According to HSE06, ordered PbHf0.5Ti0.5O3 in P4mm, #99 has a calculated bandgap of 3.6 eV.

At the r²SCAN+D3(BJ) level, TiSnS2Te2 in P3m1, #156 (remark: doubtful) shows a density of states within about 0.4 eV of the Fermi energy of 0.344 states/eV per atom.

At the PBE level, a two-dimensional structure of Mo3Te5Se shows a ⟨dNN⟩ of 2.653 Å, a thickness between the outermost atoms of 3.699 Å, a lattice parameter a of 6.084 Å, a mean nearest-neighbour (NN) distance of tellurium for a coordination number of 3 of 2.735 Å and a mean nearest-neighbour (NN) distance of selenium for a coordination number of 3 of 2.549 Å.

At the AM05 level, In7Te10 in R32, #155 (remark: doubtful: it includes the strain energy of another functional's geometry) shows a formation enthalpy of -0.3 eV atom⁻¹.

According to r2SCAN, a neutral Ge-on-Si antisite defect (GeSi) in ordered Sn0.25Si0.25Ge0.5 in R3m, #160 (28-atom supercell, elemental reference states) (remark: doubtful: it includes the strain energy of another functional's geometry) has a formation energy E_f of -0.2 eV.

At the PBE level, the ordered AlAs0.5Sb0.5 (11-20) surface in R3m, #160 (10.6 Å thin film) shows a conduction band minimum below the vacuum level of 4.4 eV.

According to HSEsol, Pb replacing Bi (PbBi) in Li3BiS3 in R3c, #161 (with 25% lead) has a calculated widest gap in the density of states around EF of 2.400 eV, a calculated gap between the highest occupied and lowest unoccupied levels of 0.427 eV, a cell spin magnetic moment of 0.996 Bohr magnetons and a maximum local spin moment of 0.192 Bohr magnetons.

At the SevenNet-l3i5 (machine-learned potential) level, Li2NbBiO6 in R-3 shows a volume of 12 A^3/atom.

According to PBE, the ordered Ba0.5Sr0.5F2 (11-20) surface in R-3m, #166 (8.6 Å thin film) has an ionization energy of 6.4 eV.

According to PBE, the FeB (001) surface in Cmcm, #63 (8.8 Å thin film) has a surface energy of 3.1 J/m².

According to r2SCAN, the NaBiS2 (100) surface in Fdd2, #43 (10.2 Å thin film) has a conduction band minimum below the vacuum level of 3.9 eV.

At the PBE level, a neutral B interstitial (B_i) in HfTi2N3 in P-3m1, #164 (24-atom supercell, elemental reference states) shows a formation energy E_f of 5.0 eV.